Calculated properties

Within HSE06, the point defect Zn_{Rh}^0 in TaRhZn2 (space group P4mm) (32-atom cell, from the pure elements) (remark: doubtful: it includes the strain energy of another functional's geometry) is found to have a formation energy of 2.08 eV. Within r2SCAN+rVV10, the point defect Nb_{Hf} in HfTiNiSi2 (space group I-4m2) (1 in 5) is found to have a substitution energy of 0.85 eV. Within PET-OMat-S (machine-learned potential), TiPdNiSn (space group F-43m) is found to have a shear modulus (Hill average) of 21.85 GPa, a Young's modulus (Hill average) of 62.47 GPa, an elastic constant C11 of 152.3 GPa, an elastic constant C12 of 144.3 GPa, an elastic constant C44 of 55.06 GPa and a Poisson's ratio (Hill average) of 0.429. The (010) surface of Ca2Ni (space group Pnma) (9.9 Å film) was studied in PBEsol, where its work function equals 2.99 eV. A (010) slab of Y3GeTe2 (space group C2/m) (6.3 Å film) was studied in PBEsol, where its density of states within about 0.2 eV of the Fermi level equals 0.611 states/eV per atom. A (100) slab of HgZnSeTe (space group Pmn2_1) (8.5 Å film) was studied in HSE06, where its calculated smallest direct gap equals 1.889 eV. MnFeZnAl (space group Pmmm) was studied in PBEsol, where its bulk modulus equals 147 GPa. Within WC, the (010) surface of Sr3Mg2Au3Sn (space group Amm2) (20.2 Å film) (remark: doubtful: it includes the strain energy of another functional's geometry) is found to have a surface energy of 1.05 J/m2. Within HSE06, SrZrPd2 (space group P4/mmm) is found to have a density of states within about 0.2 eV of the Fermi level of 0.547 states/eV per atom and a mean Fermi velocity of 4.698 10⁵ m/s. Within PBEsol, the point defect Li_{Cu} in Ti2FePt2CuAl2 (space group P-4m2) (1 in 4) is found to have a density of states within about 0.4 eV of the Fermi level of 0.507 states/eV per atom, a spin polarisation near the Fermi level of 20.49 %, a net spin moment of the cell of 5.755 μB and a largest spin moment on one atom of 1.521 μB. The point defect Si_{Sb} in KBaSb (space group F-43m) (1 in 8) was studied in SCAN+rVV10, where its calculated widest gap near the Fermi level equals 0.939 eV and its calculated gap between filled and empty levels equals 0.000 eV. A neutral Co-on-Cr antisite in InCr4CoSe8 (space group F-43m) (28-atom cell, from the pure elements) was studied in SevenNet-0 (machine-learned potential), where its formation energy equals 1.09 eV.